Simulation summary

1. hafnon (HfSiO$_{4}$), O-vacancy-assisted migration of O-site S, path: the lowest for long-range travel, charge 0: DFT-r2SCAN (remark: not checked against measurements) diffusion barrier 4.00 eV, activation volume for migration (positive when the barrier increases with pressure) 3.9 Å³, biaxial strain sensitivity of the activation energy for migration, (001) plane, tension positive -167 meV/%, lowest (signed) strain coefficient of the migration energy among orientations, under uniaxial tension along [100] -251 meV/%, upper limit over orientations of the slope of hopping barrier versus tensile strain, uniaxial loading along [100] 93 meV/%
2. rutile GeO2 [P42/mnm], Br migration by the interstitial mechanism, path: the lowest for long-range travel along one line, charge +1: DFT-HSE06 (remark: not checked against measurements) diffusion barrier 0.79 eV, activation volume for migration (positive when the barrier increases with pressure) -0.3 Å³, biaxial strain sensitivity of the activation energy for migration, (001) plane, tension positive -42 meV/%, lowest (signed) strain coefficient of the migration energy among orientations, under uniaxial tension along [100] -24 meV/%, upper limit over orientations of the slope of hopping barrier versus tensile strain, uniaxial loading along [100] 1 meV/%